Task: estimate the GGA-PBEsol result for Al5GaSbAs5 (P3m1) ((0001)-plane biaxial strain: -4.5%) (remark: without LO-TO splitting).
Answer: maximum zone-center phonon frequency (no LO-TO splitting) 390 cm^-1